Relaxed structures from a DFT study of these cases:
- (1-ethyl-1,4-cyclohexadiene)(ethylbenzene)ruthenium adsorbed on wurtzite CoO(0001) with 5.7 bridging OH per nm² (a model of cobalt's native oxide)
- the reaction Ru(PhEt)(Et-chd) → C16H21Ru* + H* (by C-H scission, and then H2O leaves to the gas, taking the surface's OH with it; Ru(PhEt)(Et-chd) = (1-ethyl-1,4-cyclohexadiene)(ethylbenzene)ruthenium) on wurtzite CoO(0001) with 5.7 bridging OH per nm² (a model of cobalt's native oxide)
- the reaction Ru(PhEt)(Et-chd) → Ru(PhEt)* + Et-chd (Ru(PhEt)(Et-chd) = (1-ethyl-1,4-cyclohexadiene)(ethylbenzene)ruthenium) on wurtzite CoO(0001) with 5.7 bridging OH per nm² (a model of cobalt's native oxide)
- the reaction O-H* + Ru(PhEt)(Et-chd) → O-Ru(PhEt)(Et-chd·H)* (Ru(PhEt)(Et-chd) = (1-ethyl-1,4-cyclohexadiene)(ethylbenzene)ruthenium) on wurtzite CoO(0001) with 5.7 bridging OH per nm² (a model of cobalt's native oxide)

They can include metastable forms and reference structures, such as a clean host or a free molecule. Learned potentials proposed many of the starting structures, and made any amorphous part.

A slab (C16Co48H38O56Ru), relaxed in r2SCAN+rVV10 with the first 40 atoms held:
159
Lattice="12.7368 0 0 -6.3684 11.0304 0 0 0 32.5" pbc="T T F"
H 1.754 0.906 6.001
H 8.122 0.905 6.001
H 0.161 3.662 6
H 6.529 3.664 6.001
H -1.429 6.42 6.001
H 4.937 6.42 6.001
H -3.023 9.176 6.001
H 3.343 9.178 6.001
O 1.616 0.842 6.953
O 7.983 0.842 6.953
O 4.662 0.851 7.036
O 11.029 0.853 7.035
O 0.023 3.598 6.952
O 3.07 3.609 7.035
O 6.391 3.6 6.953
O 9.437 3.61 7.036
O -1.568 6.356 6.953
O 1.477 6.366 7.036
O 4.799 6.357 6.953
O 7.845 6.368 7.035
O -3.161 9.113 6.953
O -0.115 9.124 7.035
O 3.206 9.114 6.953
O 6.253 9.126 7.036
Co -0.131 1.685 7.573
Co 6.238 1.686 7.574
Co -1.722 4.443 7.574
Co 4.645 4.444 7.574
Co -3.314 7.199 7.574
Co 3.053 7.201 7.574
Co -4.906 9.958 7.574
Co 1.46 9.959 7.574
Co 3.228 1.888 7.74
Co 9.595 1.89 7.74
Co 1.635 4.645 7.739
Co 8.002 4.647 7.74
Co 0.044 7.403 7.741
Co 6.411 7.405 7.74
Co -1.55 10.16 7.74
Co 4.818 10.162 7.739
O 6.357 1.777 9.513
O -0.082 1.891 9.512
O 4.762 4.533 9.514
O -1.676 4.654 9.515
O 3.172 7.292 9.512
O -3.268 7.407 9.515
O 1.576 10.05 9.514
O -4.863 10.167 9.513
O 3.244 1.786 9.702
O 9.543 1.918 9.704
O 1.658 4.545 9.699
O 7.955 4.679 9.702
O 0.061 7.304 9.703
O 6.359 7.433 9.703
O -1.525 10.063 9.702
O 4.773 10.191 9.703
Co 7.957 0.865 10.14
Co 1.518 0.982 10.139
Co 6.368 3.625 10.133
Co -0.071 3.74 10.121
Co 4.774 6.379 10.138
Co -1.665 6.5 10.141
Co 3.182 9.141 10.126
Co -3.256 9.258 10.121
Co 4.837 0.873 10.386
Co 11.127 1.007 10.396
Co 3.244 3.625 10.388
Co 9.533 3.765 10.399
Co 1.652 6.384 10.382
Co 7.94 6.523 10.404
Co 0.06 9.142 10.392
Co 6.353 9.276 10.403
O 8.048 0.661 12.044
O 6.461 3.425 12.031
O -0.15 3.832 12.036
O 4.862 6.177 12.041
O 3.271 8.943 12.028
O -3.339 9.373 12.034
O 1.429 1.084 12.055
O -1.745 6.601 12.061
O 4.909 0.788 12.384
O 11.084 1.068 12.397
O 3.311 3.525 12.384
O 9.498 3.825 12.399
O 1.724 6.285 12.375
O 7.903 6.586 12.402
O 0.136 9.047 12.391
O 6.315 9.331 12.403
Co 4.974 4.429 12.847
Co -1.617 4.811 12.825
Co 3.381 7.192 12.834
Co -3.221 7.596 12.825
Co -1.59 9.922 12.849
Co -4.812 10.336 12.847
Co 3.175 1.628 12.87
Co 6.578 1.685 12.852
Co 9.37 1.91 12.878
Co -0.04 2.066 12.851
Co 1.588 4.387 12.861
Co 7.783 4.667 12.901
Co 0.002 7.149 12.872
Co 6.185 7.409 12.904
Co 1.804 9.945 12.856
Co 4.6 10.179 12.866
O 2.538 0.341 14.242
O 0.942 3.108 14.241
O 6.337 4.697 14.247
O -0.588 5.815 14.217
O -2.243 8.658 14.216
O 7.948 1.978 14.269
O 4.725 7.536 14.25
O 3.183 10.238 14.27
H 1.522 2.617 14.833
H 7.806 2.745 14.837
H 0.003 5.306 14.784
H 4.559 8.33 14.773
H -3.239 10.874 14.817
H 3.045 10.999 14.845
H 6.263 5.385 14.919
H -1.672 8.231 14.863
H -2.608 6.009 15.137
H -4.199 7.891 15.511
H 6.71 9.254 15.535
C 9.239 5.851 15.737
C 8.337 6.933 15.975
H 9.68 3.747 16.072
C 8.997 4.563 16.286
H -0.836 7.288 16.459
C 6.655 9.244 16.628
H 5.299 7.576 16.756
C 7.247 6.767 16.851
H -1.688 8.789 16.86
H 5.916 9.99 16.925
H 0.785 9.128 16.952
H -5.109 9.562 17.011
C 7.931 4.389 17.184
C 6.273 7.872 17.162
C -1.05 7.996 17.269
C 7.099 5.504 17.502
H 7.755 3.429 17.654
C 0.263 8.612 17.762
Ru 9.162 6.124 17.92
H -0.873 5.344 18.012
H 6.305 5.384 18.231
H 0.925 7.84 18.158
H 6.145 7.917 18.248
C -1.79 7.28 18.362
C -1.553 5.911 18.643
H 0.08 9.337 18.558
H -2.726 9.065 19.114
C -2.417 8.085 19.488
C -3.623 7.216 19.766
H -1.872 4.306 20.043
C -1.931 5.395 20.015
C -3.376 5.847 20.041
H 8.168 7.671 20.044
H -1.757 8.255 20.357
H 8.606 5.237 20.526
H -1.311 5.784 20.841

A slab (C16Co48H38O56Ru), relaxed in r2SCAN+rVV10 with the first 40 atoms held:
159
Lattice="12.7368 0 0 -6.3684 11.0304 0 0 0 32.5" pbc="T T F"
H 1.754 0.906 6.001
H 8.122 0.905 6.001
H 0.161 3.662 6
H 6.529 3.664 6.001
H -1.429 6.42 6.001
H 4.937 6.42 6.001
H -3.023 9.176 6.001
H 3.343 9.178 6.001
O 1.616 0.842 6.953
O 7.983 0.842 6.953
O 4.662 0.851 7.036
O 11.029 0.853 7.035
O 0.023 3.598 6.952
O 3.07 3.609 7.035
O 6.391 3.6 6.953
O 9.437 3.61 7.036
O -1.568 6.356 6.953
O 1.477 6.366 7.036
O 4.799 6.357 6.953
O 7.845 6.368 7.035
O -3.161 9.113 6.953
O -0.115 9.124 7.035
O 3.206 9.114 6.953
O 6.253 9.126 7.036
Co -0.131 1.685 7.573
Co 6.238 1.686 7.574
Co -1.722 4.443 7.574
Co 4.645 4.444 7.574
Co -3.314 7.199 7.574
Co 3.053 7.201 7.574
Co -4.906 9.958 7.574
Co 1.46 9.959 7.574
Co 3.228 1.888 7.74
Co 9.595 1.89 7.74
Co 1.635 4.645 7.739
Co 8.002 4.647 7.74
Co 0.044 7.403 7.741
Co 6.411 7.405 7.74
Co -1.55 10.16 7.74
Co 4.818 10.162 7.739
O 6.349 1.775 9.516
O -0.08 1.903 9.511
O 4.755 4.535 9.515
O -1.669 4.663 9.511
O 3.164 7.297 9.514
O -3.268 7.418 9.512
O 1.571 10.051 9.515
O -4.861 10.176 9.512
O 3.254 1.794 9.703
O 9.544 1.922 9.702
O 1.658 4.55 9.703
O 7.949 4.68 9.7
O 0.065 7.312 9.704
O 6.354 7.438 9.7
O -1.53 10.07 9.705
O 4.761 10.193 9.701
Co 7.955 0.867 10.131
Co 1.525 0.995 10.132
Co 6.361 3.625 10.126
Co -0.07 3.749 10.138
Co 4.766 6.383 10.128
Co -1.664 6.51 10.133
Co 3.174 9.142 10.138
Co -3.258 9.266 10.134
Co 4.832 0.873 10.409
Co 11.132 1.011 10.388
Co 3.24 3.627 10.403
Co 9.539 3.774 10.383
Co 1.649 6.387 10.394
Co 7.941 6.529 10.386
Co 0.052 9.149 10.399
Co 6.349 9.286 10.388
O 8.063 0.67 12.037
O 1.443 1.097 12.043
O 6.457 3.432 12.031
O 4.855 6.187 12.032
O -1.749 6.615 12.047
O 3.258 8.937 12.042
O -3.351 9.363 12.048
O -0.157 3.854 12.052
O 4.91 0.781 12.408
O 11.104 1.068 12.386
O 3.315 3.536 12.401
O 9.501 3.849 12.378
O 1.718 6.294 12.392
O 7.892 6.592 12.382
O 0.121 9.06 12.398
O 6.298 9.344 12.386
Co 6.593 1.682 12.83
Co 9.401 1.927 12.838
Co -0.024 2.076 12.848
Co 4.983 4.441 12.836
Co -1.625 4.842 12.845
Co -3.234 7.584 12.838
Co -4.827 10.344 12.837
Co 3.176 1.635 12.913
Co 1.587 4.396 12.878
Co 7.781 4.678 12.858
Co -0.008 7.162 12.873
Co 3.384 7.19 12.853
Co 6.178 7.431 12.865
Co -1.622 9.91 12.894
Co 1.791 9.952 12.857
Co 4.586 10.184 12.867
O 2.481 0.343 14.229
O 8.003 2.042 14.236
O 0.937 3.118 14.244
O -0.648 5.876 14.242
O -2.253 8.587 14.239
O 6.358 4.753 14.255
O 4.761 7.489 14.264
O 3.168 10.259 14.268
H 9.417 0.004 14.828
H 1.52 2.639 14.847
H 7.902 2.823 14.794
H -0.067 5.379 14.829
H 6.218 5.519 14.824
H -1.665 8.073 14.804
H 4.624 8.246 14.845
H -0.447 10.501 14.852
H -3.358 10.966 14.923
H 5.719 2.443 15.087
H 3.81 3.937 15.587
H 7.039 0.472 15.736
C 4.93 2.081 15.737
C -0.223 10.887 15.863
C 3.846 2.952 16.041
C 5.016 0.756 16.282
H 0.941 9.164 16.418
H -0.77 9.007 16.819
C 0.066 9.708 16.777
C 2.892 2.564 16.995
C 4.03 0.372 17.213
H 2.093 3.235 17.284
H 6.536 4.584 17.399
H 7.743 2.376 17.549
C 3.026 1.293 17.623
H -2.29 10.43 17.687
H 0.27 10.05 17.795
Ru 4.962 2.323 17.898
C 6.359 3.915 18.236
C 7.035 2.671 18.318
H 2.325 1.002 18.395
H 5.075 5.28 19.297
C 5.724 4.43 19.511
H 7.44 0.973 19.583
C 7.056 1.993 19.67
C 5.563 1.962 19.95
C 4.898 3.211 19.869
H -1.084 10.895 20.231
H 3.916 3.328 20.317
H 6.441 4.745 20.288
H 7.658 2.508 20.438
H 3.893 0.845 20.675
C 4.987 0.803 20.712
H 6.546 0.746 22.226
C 5.457 0.795 22.168
H 5.138 1.704 22.681
H -1.313 10.968 22.71

A slab (C16Co48H38O56Ru), relaxed in r2SCAN+rVV10 with the first 40 atoms held:
159
Lattice="12.7368 0 0 -6.3684 11.0304 0 0 0 32.5" pbc="T T F"
H 1.754 0.906 6.001
H 8.122 0.905 6.001
H 0.161 3.662 6
H 6.529 3.664 6.001
H -1.429 6.42 6.001
H 4.937 6.42 6.001
H -3.023 9.176 6.001
H 3.343 9.178 6.001
O 1.616 0.842 6.953
O 7.983 0.842 6.953
O 4.662 0.851 7.036
O 11.029 0.853 7.035
O 0.023 3.598 6.952
O 3.07 3.609 7.035
O 6.391 3.6 6.953
O 9.437 3.61 7.036
O -1.568 6.356 6.953
O 1.477 6.366 7.036
O 4.799 6.357 6.953
O 7.845 6.368 7.035
O -3.161 9.113 6.953
O -0.115 9.124 7.035
O 3.206 9.114 6.953
O 6.253 9.126 7.036
Co -0.131 1.685 7.573
Co 6.238 1.686 7.574
Co -1.722 4.443 7.574
Co 4.645 4.444 7.574
Co -3.314 7.199 7.574
Co 3.053 7.201 7.574
Co -4.906 9.958 7.574
Co 1.46 9.959 7.574
Co 3.228 1.888 7.74
Co 9.595 1.89 7.74
Co 1.635 4.645 7.739
Co 8.002 4.647 7.74
Co 0.044 7.403 7.741
Co 6.411 7.405 7.74
Co -1.55 10.16 7.74
Co 4.818 10.162 7.739
O 6.354 1.781 9.512
O -0.086 1.901 9.514
O 4.763 4.537 9.512
O -1.679 4.657 9.515
O 3.173 7.295 9.511
O -3.271 7.413 9.514
O 1.579 10.054 9.511
O -4.86 10.174 9.514
O 3.242 1.793 9.701
O 9.545 1.925 9.703
O 1.654 4.547 9.701
O 7.957 4.68 9.705
O 0.061 7.307 9.703
O 6.364 7.437 9.704
O -1.532 10.061 9.7
O 4.772 10.198 9.703
Co 7.959 0.87 10.135
Co 1.515 0.99 10.136
Co 6.368 3.629 10.132
Co -0.076 3.748 10.137
Co 4.776 6.384 10.131
Co -1.669 6.504 10.136
Co 3.183 9.144 10.129
Co -3.26 9.26 10.134
Co 4.833 0.872 10.378
Co 11.124 1.014 10.4
Co 3.244 3.631 10.386
Co 9.536 3.767 10.409
Co 1.652 6.388 10.38
Co 7.944 6.524 10.405
Co 0.061 9.148 10.384
Co 6.353 9.283 10.398
O 8.052 0.663 12.033
O 6.462 3.425 12.033
O 4.875 6.177 12.033
O 3.278 8.937 12.028
O -3.344 9.362 12.049
O 1.431 1.092 12.055
O -0.157 3.859 12.053
O -1.752 6.623 12.051
O 4.895 0.772 12.371
O 11.084 1.076 12.4
O 3.324 3.54 12.383
O 9.505 3.826 12.41
O 1.729 6.295 12.375
O 7.906 6.582 12.407
O 0.14 9.064 12.38
O 6.318 9.342 12.4
Co 6.558 1.669 12.828
Co -0.04 2.078 12.839
Co 0.007 7.17 12.848
Co 3.396 7.189 12.837
Co -4.81 10.349 12.846
Co 3.178 1.646 12.864
Co 9.361 1.905 12.907
Co 1.596 4.4 12.858
Co 4.992 4.434 12.85
Co 7.79 4.659 12.888
Co -1.625 4.849 12.85
Co 6.188 7.424 12.878
Co -3.226 7.591 12.858
Co -1.593 9.904 12.851
Co 1.812 9.954 12.856
Co 4.602 10.185 12.868
O 2.58 0.34 14.238
O 7.894 1.953 14.249
O 0.963 3.112 14.221
O -0.613 5.903 14.223
O -2.245 8.643 14.246
O 6.359 4.733 14.268
O 4.752 7.485 14.259
O 3.191 10.22 14.259
H -3.154 10.852 14.75
H 1.513 2.629 14.847
H -0.015 5.428 14.811
H 6.22 5.493 14.845
H -1.664 8.152 14.838
H 4.601 8.261 14.811
H 7.748 2.688 14.855
H 3.105 10.956 14.878
H 11.508 1.189 15.171
H -1.333 3.648 15.206
H 9.655 3.413 15.409
H 6.115 10.024 15.673
C 10.648 3.168 15.834
H -4.919 9.583 15.826
C 10.967 1.697 15.968
H -2.609 5.968 16.028
H 6.578 8.35 16.02
C 6.82 9.394 16.227
H 1.646 0.695 16.362
H 3.861 10.904 16.931
C 10.254 0.959 16.954
H -0.456 5.168 17.037
H 1.949 3.057 17.112
C -2.428 6.042 17.103
H 8.342 2.053 17.192
C 1.288 0.996 17.341
C -1.894 3.599 17.275
H -2.075 7.055 17.31
C -1.407 4.993 17.554
H -3.38 5.901 17.621
C 1.43 2.345 17.743
C 6.739 9.668 17.723
C 9.231 1.73 17.762
Ru -0.746 1.854 17.836
C 0.579 0.07 18.142
H 5.767 9.344 18.105
C 10.124 2.853 18.246
H 7.485 9.05 18.24
H 8.881 1.131 18.605
H -1.208 5.104 18.626
C 0.926 2.749 19.011
H 9.991 3.262 19.244
H 1.017 3.781 19.324
C 0.072 0.494 19.412
C 0.29 1.814 19.854
H 5.92 10.814 20.043
H -0.107 2.137 20.809

A slab (C16Co48H38O56Ru), relaxed in r2SCAN+rVV10 with the first 40 atoms held:
159
Lattice="12.7368 0 0 -6.3684 11.0304 0 0 0 32.5" pbc="T T F"
H 1.754 0.906 6.001
H 8.122 0.905 6.001
H 0.161 3.662 6
H 6.529 3.664 6.001
H -1.429 6.42 6.001
H 4.937 6.42 6.001
H -3.023 9.176 6.001
H 3.343 9.178 6.001
O 1.616 0.842 6.953
O 7.983 0.842 6.953
O 4.662 0.851 7.036
O 11.029 0.853 7.035
O 0.023 3.598 6.952
O 3.07 3.609 7.035
O 6.391 3.6 6.953
O 9.437 3.61 7.036
O -1.568 6.356 6.953
O 1.477 6.366 7.036
O 4.799 6.357 6.953
O 7.845 6.368 7.035
O -3.161 9.113 6.953
O -0.115 9.124 7.035
O 3.206 9.114 6.953
O 6.253 9.126 7.036
Co -0.131 1.685 7.573
Co 6.238 1.686 7.574
Co -1.722 4.443 7.574
Co 4.645 4.444 7.574
Co -3.314 7.199 7.574
Co 3.053 7.201 7.574
Co -4.906 9.958 7.574
Co 1.46 9.959 7.574
Co 3.228 1.888 7.74
Co 9.595 1.89 7.74
Co 1.635 4.645 7.739
Co 8.002 4.647 7.74
Co 0.044 7.403 7.741
Co 6.411 7.405 7.74
Co -1.55 10.16 7.74
Co 4.818 10.162 7.739
O 6.357 1.782 9.511
O -0.091 1.913 9.515
O 4.752 4.536 9.514
O -1.673 4.649 9.519
O 3.16 7.287 9.517
O -3.267 7.418 9.511
O 1.568 10.049 9.515
O -4.857 10.176 9.51
O 3.254 1.803 9.701
O 9.532 1.924 9.697
O 1.647 4.55 9.706
O 7.948 4.68 9.7
O 0.072 7.306 9.703
O 6.36 7.439 9.702
O -1.527 10.055 9.702
O 4.764 10.189 9.697
Co 7.955 0.864 10.14
Co 1.519 0.998 10.106
Co 6.359 3.629 10.13
Co 4.771 6.384 10.127
Co -1.66 6.504 10.12
Co 3.173 9.138 10.127
Co -3.258 9.263 10.14
Co -0.075 3.753 10.171
Co 4.839 0.868 10.37
Co 11.114 1.009 10.376
Co 3.233 3.639 10.401
Co 9.529 3.767 10.401
Co 1.647 6.38 10.413
Co 7.946 6.525 10.391
Co 0.058 9.138 10.405
Co 6.353 9.288 10.39
O 8.047 0.666 12.039
O 1.455 1.121 12.021
O 6.439 3.426 12.032
O 4.88 6.184 12.03
O -1.741 6.623 12.03
O 3.267 8.951 12.03
O -0.133 3.878 12.099
O -3.353 9.381 12.056
O 4.917 0.763 12.365
O 11.074 1.061 12.365
O 3.294 3.55 12.402
O 9.484 3.829 12.39
O 1.726 6.294 12.414
O 7.918 6.579 12.389
O 0.133 9.05 12.406
O 6.325 9.364 12.387
Co 3.213 1.642 12.81
Co 6.565 1.679 12.84
Co -0.051 2.064 12.774
Co 4.973 4.437 12.85
Co -1.649 4.852 12.85
Co 3.411 7.202 12.825
Co 6.215 7.438 12.847
Co -3.215 7.595 12.838
Co -4.812 10.38 12.841
Co 9.363 1.894 12.927
Co 7.774 4.661 12.873
Co -0.009 7.147 12.893
Co -1.597 9.904 12.874
Co 1.801 9.957 12.863
Co 4.599 10.183 12.867
Co 1.586 4.411 12.98
O 2.524 0.427 14.228
O 4.805 7.539 14.232
O -2.257 8.637 14.238
O 7.895 1.964 14.266
H 10.786 2.918 14.319
O 0.977 2.969 14.32
O 6.352 4.727 14.265
O -0.738 5.909 14.255
O 3.186 10.238 14.269
H 1.671 2.349 14.608
H 1.748 7.341 14.718
H -1.669 8.139 14.818
H 4.677 8.32 14.783
H 7.765 2.716 14.856
H 6.232 5.482 14.852
H -3.283 10.995 14.859
H 3.101 10.993 14.864
H 11.978 0.762 15.001
H -0.292 5.46 14.993
H 3.734 5.521 15.067
C 10.915 2.648 15.372
C 3.002 5.074 15.736
C 11.589 1.453 15.751
H 3.952 3.16 15.754
C 1.853 7.321 15.815
H 2.813 7.814 15.999
H 0.699 9.132 15.971
H 9.776 4.335 16.069
C 3.142 3.763 16.155
Ru 0.028 3.118 16.272
C 1.966 5.884 16.254
H -0.235 7.661 16.296
C 10.065 3.335 16.412
C 0.736 8.143 16.434
H 9.142 2.79 16.682
C 2.272 3.207 17.113
C 11.374 0.972 17.168
C 1.132 5.355 17.23
H 12.08 0.176 17.41
H 10.357 0.591 17.373
H 2.499 2.233 17.53
H 0.886 8.283 17.507
C -1.674 3.445 17.553
C 1.309 4.043 17.749
H 0.403 5.996 17.706
C -1.014 2.243 17.912
H -1.86 5.534 17.949
C -1.845 4.591 18.508
H 8.723 4.454 18.646
H 0.942 3.81 18.741
H -0.524 2.172 18.882
H -1.001 4.641 19.202
C 9.592 4.463 19.307
H 9.584 3.534 19.881
H 9.473 5.295 20.003

A slab (C16Co48H38O56Ru), relaxed in r2SCAN+rVV10 with the first 40 atoms held:
159
Lattice="12.7368 0 0 -6.3684 11.0304 0 0 0 32.5" pbc="T T F"
H 1.754 0.906 6.001
H 8.122 0.905 6.001
H 0.161 3.662 6
H 6.529 3.664 6.001
H -1.429 6.42 6.001
H 4.937 6.42 6.001
H -3.023 9.176 6.001
H 3.343 9.178 6.001
O 1.616 0.842 6.953
O 7.983 0.842 6.953
O 4.662 0.851 7.036
O 11.029 0.853 7.035
O 0.023 3.598 6.952
O 3.07 3.609 7.035
O 6.391 3.6 6.953
O 9.437 3.61 7.036
O -1.568 6.356 6.953
O 1.477 6.366 7.036
O 4.799 6.357 6.953
O 7.845 6.368 7.035
O -3.161 9.113 6.953
O -0.115 9.124 7.035
O 3.206 9.114 6.953
O 6.253 9.126 7.036
Co -0.131 1.685 7.573
Co 6.238 1.686 7.574
Co -1.722 4.443 7.574
Co 4.645 4.444 7.574
Co -3.314 7.199 7.574
Co 3.053 7.201 7.574
Co -4.906 9.958 7.574
Co 1.46 9.959 7.574
Co 3.228 1.888 7.74
Co 9.595 1.89 7.74
Co 1.635 4.645 7.739
Co 8.002 4.647 7.74
Co 0.044 7.403 7.741
Co 6.411 7.405 7.74
Co -1.55 10.16 7.74
Co 4.818 10.162 7.739
O 6.348 1.784 9.507
O -0.092 1.928 9.524
O 4.743 4.523 9.518
O -1.631 4.627 9.534
O 3.163 7.275 9.512
O -3.259 7.404 9.511
O 1.571 10.053 9.506
O -4.861 10.174 9.51
O 3.239 1.804 9.702
O 9.531 1.928 9.699
O 1.635 4.545 9.713
O 7.963 4.675 9.702
O 0.07 7.3 9.699
O 6.36 7.432 9.702
O -1.54 10.061 9.696
O 4.769 10.194 9.693
Co 7.947 0.869 10.119
Co 1.508 0.997 10.115
Co 6.362 3.633 10.12
Co 4.772 6.371 10.128
Co -1.652 6.488 10.123
Co 3.178 9.131 10.09
Co -3.263 9.252 10.126
Co -0.051 3.742 10.272
Co 4.826 0.873 10.366
Co 11.12 1.013 10.368
Co 3.216 3.639 10.423
Co 9.552 3.773 10.399
Co 1.648 6.372 10.423
Co 7.947 6.522 10.391
Co 0.051 9.14 10.368
Co 6.351 9.281 10.387
O 8.031 0.65 12.018
O 1.43 1.083 12.031
O 6.472 3.416 12.019
O 4.877 6.166 12.031
O -1.752 6.596 12.035
O 3.265 8.953 11.989
O -3.355 9.355 12.041
O -0.078 3.841 12.223
O 4.913 0.76 12.358
O 11.048 1.055 12.363
O 3.287 3.523 12.412
O 9.519 3.84 12.402
O 1.716 6.307 12.399
O 7.909 6.578 12.389
O 0.108 9.06 12.359
O 6.299 9.352 12.383
Co 3.196 1.628 12.8
Co 6.563 1.667 12.833
Co 9.339 1.909 12.827
Co 4.982 4.402 12.825
Co 0.003 7.168 12.844
Co 3.402 7.213 12.797
Co 6.199 7.425 12.85
Co -3.217 7.582 12.837
Co 1.78 9.928 12.816
Co -4.823 10.341 12.816
Co -0.07 2.01 12.862
Co 7.789 4.662 12.867
Co -1.604 4.857 12.894
Co -1.61 9.903 12.857
Co 4.569 10.172 12.851
Co 1.585 4.419 13.205
H 3.157 5.211 14.149
O 2.566 0.338 14.215
O 7.928 1.952 14.243
O 4.78 7.55 14.217
O -2.251 8.627 14.237
O 6.361 4.706 14.25
O -0.675 5.989 14.261
O 3.127 10.166 14.256
O 1.077 2.662 14.371
H 1.661 1.91 14.603
H 7.778 2.701 14.832
H 6.208 5.46 14.83
H -1.647 8.106 14.78
H 4.627 8.33 14.764
H -3.222 10.867 14.8
H 10.97 0.85 14.941
H 10.139 3.191 14.864
H -0.097 5.56 14.926
H 2.936 10.894 14.858
C 2.809 5.083 15.188
H 1.879 7.023 15.342
H 3.877 3.192 15.386
H -6.018 10.575 15.425
C 11.376 1.594 15.614
C 10.917 2.908 15.569
C 3.343 3.979 15.92
C 2.48 6.345 15.957
Ru 1.246 3.899 16.08
H 3.368 6.904 16.288
C -0.359 1.217 16.509
C -1.335 3.864 16.451
H -1.763 4.859 16.457
C -6.223 10.829 16.474
H 5.695 10.165 16.78
H 2.193 0.198 17.05
C 1.668 5.759 17.087
H -4.631 9.523 17.118
C -4.984 10.538 17.304
C 0.151 2.178 17.393
C -0.396 3.497 17.443
C 3.613 4.21 17.379
H 0.85 6.33 17.522
H 4.454 4.899 17.578
C 2.264 4.727 17.842
H 3.841 3.267 17.886
H 0.841 1.869 18.168
H -0.3 4.099 18.332
H -5.18 10.631 18.374
C 1.916 4.498 19.288
H 1.838 3.427 19.509
H 0.951 4.95 19.528
H 3.076 6.186 20.012
H 3.953 4.656 20.053
C 2.976 5.116 20.205
H 2.704 4.983 21.254

A slab (C16Co48H38O56Ru), relaxed in r2SCAN+rVV10 with the first 40 atoms held:
159
Lattice="12.7368 0 0 -6.3684 11.0304 0 0 0 32.5" pbc="T T F"
H 1.754 0.906 6.001
H 8.122 0.905 6.001
H 0.161 3.662 6
H 6.529 3.664 6.001
H -1.429 6.42 6.001
H 4.937 6.42 6.001
H -3.023 9.176 6.001
H 3.343 9.178 6.001
O 1.616 0.842 6.953
O 7.983 0.842 6.953
O 4.662 0.851 7.036
O 11.029 0.853 7.035
O 0.023 3.598 6.952
O 3.07 3.609 7.035
O 6.391 3.6 6.953
O 9.437 3.61 7.036
O -1.568 6.356 6.953
O 1.477 6.366 7.036
O 4.799 6.357 6.953
O 7.845 6.368 7.035
O -3.161 9.113 6.953
O -0.115 9.124 7.035
O 3.206 9.114 6.953
O 6.253 9.126 7.036
Co -0.131 1.685 7.573
Co 6.238 1.686 7.574
Co -1.722 4.443 7.574
Co 4.645 4.444 7.574
Co -3.314 7.199 7.574
Co 3.053 7.201 7.574
Co -4.906 9.958 7.574
Co 1.46 9.959 7.574
Co 3.228 1.888 7.74
Co 9.595 1.89 7.74
Co 1.635 4.645 7.739
Co 8.002 4.647 7.74
Co 0.044 7.403 7.741
Co 6.411 7.405 7.74
Co -1.55 10.16 7.74
Co 4.818 10.162 7.739
O 6.348 1.775 9.514
O -0.079 1.899 9.511
O 4.755 4.533 9.516
O -1.675 4.66 9.511
O 3.167 7.29 9.515
O -3.264 7.416 9.512
O 1.572 10.049 9.514
O -4.855 10.176 9.512
O 3.248 1.794 9.705
O 9.538 1.919 9.701
O 1.662 4.551 9.701
O 7.951 4.679 9.701
O 0.065 7.307 9.705
O 6.357 7.434 9.702
O -1.525 10.068 9.705
O 4.766 10.194 9.699
Co 7.951 0.865 10.136
Co 1.522 0.991 10.143
Co 6.362 3.623 10.126
Co -0.068 3.75 10.126
Co 4.77 6.379 10.134
Co -1.663 6.506 10.139
Co 3.177 9.14 10.124
Co -3.253 9.263 10.134
Co 4.831 0.873 10.401
Co 11.128 1.013 10.385
Co 3.239 3.627 10.405
Co 9.538 3.767 10.387
Co 1.65 6.384 10.4
Co 7.946 6.527 10.389
Co 0.057 9.142 10.398
Co 6.354 9.285 10.384
O 8.035 0.661 12.04
O 6.457 3.422 12.029
O -0.154 3.856 12.035
O 4.867 6.185 12.04
O 3.268 8.949 12.028
O -3.338 9.363 12.049
O 1.433 1.093 12.058
O -1.749 6.607 12.054
O 4.897 0.785 12.401
O 11.079 1.077 12.381
O 3.313 3.537 12.404
O 9.5 3.825 12.385
O 1.725 6.297 12.399
O 7.909 6.59 12.388
O 0.13 9.046 12.398
O 6.312 9.353 12.379
Co -0.047 2.076 12.835
Co 4.987 4.432 12.84
Co 7.79 4.67 12.85
Co -1.626 4.825 12.842
Co 3.393 7.203 12.832
Co -4.812 10.344 12.842
Co 3.164 1.645 12.911
Co 6.567 1.68 12.852
Co 9.363 1.91 12.864
Co 1.582 4.399 12.897
Co -0.009 7.146 12.885
Co 6.198 7.436 12.857
Co -3.218 7.59 12.85
Co -1.598 9.914 12.873
Co 1.796 9.947 12.854
Co 4.597 10.193 12.853
O 2.547 0.314 14.243
O 0.894 3.116 14.22
O 6.383 4.733 14.247
O -0.657 5.85 14.244
O 4.774 7.555 14.24
O -2.235 8.625 14.245
O 7.945 1.986 14.261
O 3.181 10.26 14.256
H 7.813 2.758 14.823
H -0.076 5.348 14.828
H -1.653 8.131 14.832
H 4.629 8.342 14.778
H -3.236 10.827 14.807
H 3.045 11.024 14.828
H 1.437 2.715 14.907
H 6.291 5.478 14.852
H 1.794 7.162 15.167
H 3.979 5.673 15.267
H 4.683 3.307 15.631
C 3.344 4.999 15.836
C 3.743 3.652 16.05
C 1.783 6.954 16.247
C 2.185 5.515 16.452
H 0.748 7.09 16.574
H 2.451 8.979 16.636
H 3.735 7.762 16.712
C 2.906 2.75 16.776
H 3.184 1.71 16.883
H 6.568 4.773 16.889
H 6.024 6.451 16.951
C 2.689 7.961 16.951
C 1.412 4.625 17.265
C 1.732 3.244 17.371
H 8.479 6.324 17.366
C 6.424 5.628 17.559
H 0.537 5.009 17.779
H 1.101 2.589 17.958
Ru 3.475 4.514 18.05
H 2.58 7.884 18.033
C 7.77 6.05 18.152
H 5.859 3.129 18.596
C 5.427 5.258 18.621
H 8.206 5.237 18.737
H 7.654 6.911 18.813
C 5.281 3.92 19.068
H 4.905 7.298 19.065
C 4.914 6.327 19.569
C 3.504 5.817 19.767
H 2.681 6.516 19.878
C 3.36 4.476 20.198
C 4.635 3.69 20.418
H 5.5 6.441 20.497
H 4.413 2.631 20.558
H 2.426 4.135 20.633
H 5.237 4.022 21.281
